kappa-Al2O3
functional: r2SCAN meta-GGA
bulk modulus: 223 GPa
measured: Al2O3 (corundum, R-3c): bulk modulus 252 GPa

wurtzite-stannite Cu2MgSnS4
functional: r2SCAN+rVV10
bulk modulus: 73 GPa

Zr2MoO6 in #2
functional: r2SCAN+U
bulk modulus: 229 GPa

Li7VAl7Si8 in #216
functional: r2SCAN meta-GGA
bulk modulus: 66 GPa

Mn6Ni5Cu25 in #123
functional: r2SCAN meta-GGA
bulk modulus: 155 GPa

SrCuScSe3 in Cmcm
functional: r2SCAN+rVV10
bulk modulus: 60 GPa

Hf2Ti2Pd in I4/mmm, no spin
functional: r2SCAN meta-GGA
bulk modulus: 132 GPa

Cu2Ga3 in #123
functional: r2SCAN meta-GGA
bulk modulus: 102 GPa